Calculated properties

Ag16Al15SbSe24S8 [P1] / r2SCANh / D$_{calc}$: 4.78 g/cc
Hf$_3$In$_2$N$_2$ [P$\bar{3}$m1] / r2SCAN / D$_{calc}$: 11.59 g/cc / E$_{compound}$ − E$_{competing}$ phases: 108 meV/atom / atomisation energy per atom: 5.89 eV/atom / N(E$_F$): 0.34 per eV per atom
C49 TiSi$_2$ / r2SCAN / D$_{calc}$: 4.07 g/cc / atomisation energy per atom: 5.21 eV/atom / N(E$_F$): 0.238 per eV per atom [experiment: density 3.85 g/cm³ (C49, X-ray)]
La$_2$NiCl$_4$ [I4/m], no spin / r2SCAN+rVV10 / D$_{calc}$: 4.14 g/cc / atomisation energy per atom: 4.62 eV/atom / N(E$_F$): 0.063 per eV per atom
FeSe$_2$ [Pa$\bar{3}$] / r2SCAN+rVV10 / D$_{calc}$: 7.48 g/cc / E$_{compound}$ − E$_{competing}$ phases: 26 meV/atom / atomisation energy per atom: 3.76 eV/atom [experiment: density 7.34 g/cm³ (dzharkenite, pyrite type, from X-ray cell)]
Sc$_{20}$O$_{19}$ [I4/m] / r2SCAN+rVV10 / D$_{calc}$: 4.57 g/cc / E$_{compound}$ − E$_{competing}$ phases: 66 meV/atom / atomisation energy per atom: 6.67 eV/atom / N(E$_F$): 0.40 per eV per atom
MgSc$_2$Ga$_2$O$_7$ [Pm] / r2SCAN / D$_{calc}$: 4.55 g/cc / E$_{compound}$ − E$_{competing}$ phases: 42 meV/atom / atomisation energy per atom: 5.91 eV/atom
Zr$_2$Te [P4/nmm] / PBEsol / D$_{calc}$: 7.33 g/cc / E$_{compound}$ − E$_{competing}$ phases: 111 meV/atom / N(E$_F$): 0.35 per eV per atom